Calculated properties

Crystal; Space group; Case; Method; Remark; Net magnetic moment [μB per atom]
Fe2Au5Si; Pbam; -; PBEsol+SOC; not the ground state; 0.74
CoNi5; C2/m; +2% biaxial strain in the (001) plane, other dimensions held; DFT-PBEsol; -; 0.81
NiTa2Cl12; P-1; -3.6% uniaxial strain along [100], other dimensions held; r²SCAN+rVV10; -; 0.13
RbCuMnTe2; I-4m2; +1.2% uniaxial strain along [001]; SCAN+rVV10; -; 1.00
Fe2Au3Ge; P63/mmc; -; DFT (r2SCAN); -; 1.07
Sm3S4; I-43d; -; hybrid DFT (HSE06); -; 2.29
Ca3FeNb2O9; P-3m1; at 12 GPa; hybrid DFT (HSE06); doubtful: a missing or small moment may come from starting with too little spin, or none; 0.00
Fe2IrRh3Pt3; Cm; +1% biaxial strain in the (010) plane; DFT (r2SCAN); not the ground state; 0.94
Cs2RuCl2Br4; I4/mmm; -; BLYP; -; 0.22
CeCoSi; P4/nmm; -0.75% uniaxial strain along [001]; r²SCAN+rVV10; -; 0.43
SrCaRh2O6; C2/m; -; DFT-PBEsol; -; 0.14
VMn2Sn; P4/mmm; -; DFT (LDA); doubtful; 0.57
CeRhCoSnSi; Imm2; -; DFT-PBEsol; -; 0.00
TaVW6S12Se4; Imm2; -; rVV10; -; 0.07
CoB2O4; C2/c; spins up-up-down-down; DFT (LDA); -; 0.00
Mg3MnO4; Cmmm; -; hybrid DFT (HSE06); -; 0.00
Co3Pt2Al3; R-3m; -; SCAN+rVV10; -; 0.70
KNaMnH6; I-4m2; -; hybrid DFT (HSE06); -; 0.33
BaSrScFeO6; F-43m; on the lattice of BaSrScTiO6; TASK; -; 0.30
Ni9AuSn2; P4/mmm; on the lattice of Ni9InSn2; DFT (r2SCAN); -; 0.21
Cu2FeAlO4; P-3m1; +2% biaxial strain in the (10-10) plane; hybrid DFT (HSE06); -; 0.12
Sr2CoZnO2Te2; P3m1; -; hybrid DFT (HSE06); -; 0.38
BiTl2FeO6; P1; spins up-up-down; HISS; -; 0.17
VCo5Al2; R-3m; -; HISS; doubtful: the run may have ended in a false, metastable or unconverged electronic or spin state; 0.32